one Re atom on suspended single-layer 1H-MoSe2 with two vertically aligned Se vacancies, one per face / rev-vdW-DF2 on r2SCAN+rVV10 geometries (remark: the same calculation in r2SCAN+rVV10 missed its lab check) / E_bind at the most favourable binding site, free-atom reference, positive when bound 5.17 eV / transition-state energy relative to the isolated atom, for passage through the sheet -3.92 eV / energy of the most strongly bound site measured from the adatom state on the pristine sheet -3.77 eV / transition-state energy for passing through the sheet, relative to an adatom on the pristine sheet -2.52 eV